First-principles data

Crystal & Space group & Theory & Remark & Excess enthalpy over a mechanical mixture of I-42m Ag2HgBr4 and I-42m Ag2CdBr4 [meV atom⁻¹] \\
\hline
orthorhombic HgCdAg4Br8 & Amm2 & LAK & doubtful: it includes the strain energy of another functional's geometry & 0.020 \\